Calculated properties

Ba2La2O5 [C2/m], on the lattice of Ba2Y2O5 by r2SCAN -> computed smallest direct gap 3.123 eV
rhombohedral B₂CdO₆Pb [R3̄] by SevenNet-0 (machine-learned potential) -> bulk modulus 98 GPa
rhombohedral Y₂CrN (yttrium chromium nitride) [R3̄m] by SevenNet-l3i5 (machine-learned potential) (remark: without LO-TO splitting) -> highest zone-center phonon 267 cm-1
orthorhombic Ca-Ir-Pd compound CaIrPd [Imma] by r2SCAN -> resistivity at 300 K 16.4 μΩ cm